{"compound": "amorphous InGaZnO4 of low density (4.75 g/cm³)", "system": "In atom (bonded to 5 O at 2.01 to 2.42 Å), defect-free, quenched sample 5", "method": "LAK on r2SCAN geometries", "remark": "such values missed their lab check, which had only other elements; a learned potential made the glass", "indium-115 quadrupolar coupling C_Q [MHz]": 283}